{"compound": "A15 Nb3Al", "space_group": "Pm-3n, No. 223", "method": "r2SCANh", "spin moment of Nb [μB]": 0.00}
{"compound": "C14 Laves phase NbFe2", "method": "AM05", "spin moment of Nb [μB]": 0.09, "spin moment of Fe [μB]": 0.73}